| compound | space group | experiment | method | result |
|---|---|---|---|---|
| rock-salt EuTe | - | ordered moment = 6.94 μB (NaCl type, for Eu, extrapolated to 0 K) | r2SCAN+D4 | local spin moment on Eu 6.90 μ_B |
| perovskite EuMnO3 | - | - | r2SCAN0 | local spin moment on Eu 5.90 μ_B; local spin moment on Mn 3.34 μ_B |
| EuIrGe3 | I4mm | - | r2SCAN0 | local spin moment on Eu 6.92 μ_B |
| Eu2O2(SO4) | C2/c | - | BEEF-vdW | local spin moment on Eu 6.16 μ_B; local spin moment on O 0.34 μ_B |